SrB2C2 (I4/mcm) | HSE06 | lattice constant a: 5.384 Å | c: 8.164 Å | ρ: 3.740 g cm⁻³ | average nearest-neighbour interatomic distance: 1.806 Å | average distance from Sr to its 16 nearest neighbors: 2.896 Å
Zr2Al intermetallic (Cmcm, No. 63) | r²SCAN | lattice constant a: 4.898 Å | unit-cell parameter b: 8.488 Å | c: 5.936 Å | ρ: 5.638 g cm⁻³ | average nearest-neighbour interatomic distance: 2.874 Å | average distance from Al to its 11 nearest neighbors: 3.053 Å [measured: Zr2Al (phase not stated): density = 5.654 g/cm³ (X-ray density)]
iron aluminum boride Fe4Al3B2 (P4/mmm, No. 123), point defect Si_Al (next to 2 Al, 4 B and 8 Fe), 1-in-12 replacement | r²SCAN | lattice constant a: 8.000 Å | c: 2.767 Å | mean dopant-site bond length (CN = 14): 2.406 Å | relative change in volume per atom: -0.402 %
InGa4AlSb6 (Cm) | HSE06 | lattice constant a: 7.581 Å | unit-cell parameter b: 13.13 Å | c: 7.212 Å | ρ: 5.324 g cm⁻³ | average nearest-neighbour interatomic distance: 2.671 Å | conventional unit-cell parameter β: 90.01 deg
CuIn intermetallic (P6/mmm, No. 191) | r²SCAN | lattice constant a: 5.317 Å | c: 4.510 Å | ρ: 8.047 g cm⁻³ | average nearest-neighbour interatomic distance: 2.682 Å | minimum interatomic distance: 2.658 Å
Co5Pd intermetallic (P-3m1, No. 164), point defect Pt_Pd, 12.5% Pt doping | GGA-PBEsol | lattice constant a: 2.533 Å | c: 24.29 Å | mean dopant-site bond length (CN = 12): 2.633 Å | relative change in volume per atom: 0.273 %
rubidium sodium thallium fluoride Rb2NaTlF6 (Fm-3m, No. 225), point defect In_Tl, 1-in-4 replacement | r²SCAN | lattice constant a: 8.763 Å | mean dopant-site bond length (CN = 6): 2.083 Å | relative change in volume per atom: -1.085 %
CoCu (P3m1) | GGA-PBEsol | lattice constant a: 2.473 Å | c: 28.71 Å
W2OF8 (C2/m, No. 12), point defect Ta_W, 1-in-6 replacement | r2SCAN+rVV10 | lattice constant a: 5.832 Å | unit-cell parameter b: 8.718 Å | c: 6.538 Å | mean dopant-site bond length (CN = 6): 1.944 Å | relative change in volume per atom: -0.178 %
Y3Ni6Al2 intermetallic (Im-3m, No. 229) | r²SCAN | lattice constant a: 8.882 Å [measured: a = 8.94 Å (Ce3Ni6Si2 type)]
PtCl2Br2 (P-1, No. 2), point defect Te_Br, 1-in-14 replacement | rVV10 | lattice constant a: 3.798 Å | unit-cell parameter b: 5.657 Å | c: 5.810 Å | mean dopant-site bond length (CN = 2): 2.667 Å | relative change in volume per atom: 0.910 %
Y8Ti intermetallic, (100) film, thickness ≈ 10 Å, indexed as {110} in the underlying cubic cell | GGA-PBEsol | lattice constant a: 4.847 Å | unit-cell parameter b: 10.36 Å | average nearest-neighbour interatomic distance: 3.305 Å | separation of the outermost nuclei along the surface normal: 8.561 Å
SrPd2Bi (R-3m) | r²SCAN | lattice constant a: 4.742 Å | c: 15.44 Å
tetragonal AgGaS2, point defect Zn_Ag, 25% Zn doping | r²SCAN | lattice constant a: 5.693 Å | c: 10.65 Å | mean dopant-site bond length (CN = 4): 2.360 Å | relative change in volume per atom: 0.286 %
zincblende ZnTe, vanadium replacing Zn, 1-in-16 replacement | r²SCAN | lattice constant a: 6.128 Å | mean dopant-site bond length (CN = 4): 2.711 Å | relative change in volume per atom: 0.682 %
Mn23C6 (Fm-3m), Ge substituting for C, 1 in 6 | GGA-PBEsol (remark: doubtful) | lattice constant a: 10.41 Å | mean dopant-site bond length (CN = 8): 2.272 Å | relative change in volume per atom: 4.894 %